{"compound": "ordered PbS0.5Se0.5", "space_group": "P4/nmm", "system": "P4/nmm before relaxation", "method": "MACE-MPA-0 (machine-learned potential)", "remark": "doubtful: it includes the strain energy of another functional's geometry", "formation energy per atom [eV per atom]": -0.6}
{"compound": "HfNb4C2N3", "space_group": "R3m", "method": "PET-OMat-S (machine-learned potential)", "formation energy per atom [eV per atom]": -0.9}
{"compound": "Cu2NiV3O8", "space_group": "C2/m", "method": "PBE+U", "formation energy per atom [eV per atom]": -1.9}
{"compound": "PbSnCO", "space_group": "P3m1", "method": "MACE-MPA-0 (machine-learned potential)", "remark": "doubtful: it includes the strain energy of another functional's geometry", "formation energy per atom [eV per atom]": 0.0}